We ran r2SCAN on TaNb2Si2 (P4/mbm) (+0.8% biaxial strain in the (110) plane) and found that its near-Fermi-level density of states (DOS, window half-width ≈ 0.2 eV) is 0.561 states/eV per atom, its energy difference ΔE with respect to the unstrained lattice is 2.290 meV atom⁻¹ and its avg. in-plane stress (+ = tension) is 3.117 GPa. When Cr3Ge2V3 (R32) (+1.6% (0001) biaxial strain) is calculated with OFR2, the near-Fermi-level density of states (DOS, window half-width ≈ 0.2 eV) is 0.523 states/eV per atom. When Li8Pt (I4/mmm) (ε_biax = -3.6% in the (001) plane, all other strains zero) is calculated with SCAN+rVV10, the near-Fermi-level density of states (DOS, window half-width ≈ 0.2 eV) is 0.377 states/eV per atom. When Cr2GeN (P6_3/mmc) is calculated with r²SCAN+SOC, the near-Fermi-level density of states (DOS, window half-width ≈ 0.2 eV) is 0.495 states/eV per atom, the highest spin moment of any atom is 2.683 μ_B and the magnitude of the largest atomic orbital magnetic moment is 0.022 μ_B.